Simulation summary

AgPt5Ba12 (C2/m) by r²SCAN+rVV10 → calculated SOC-corrected band gap 0.00 eV
GaAuMgCa (Amm2) by DFT-r2SCAN → calculated SOC-corrected band gap 0.00 eV
AuRh6Nb5 (Immm) by DFT-r2SCAN → calculated SOC-corrected band gap 0.00 eV
Zn2Au3Ag3 (Cmcm) by DFT-r2SCAN → calculated SOC-corrected band gap 0.00 eV
RhUGe2 (Immm) by DFT-r2SCAN → calculated SOC-corrected band gap 0.00 eV
Al5Pt2Y (Immm) by DFT-r2SCAN → calculated SOC-corrected band gap 0.00 eV
Pd4La2SbAs3 (P-4m2) by DFT-HSE06 → calculated SOC-corrected band gap 0.00 eV
Zn5Pt6Mg (Immm) by DFT-r2SCAN → calculated SOC-corrected band gap 0.00 eV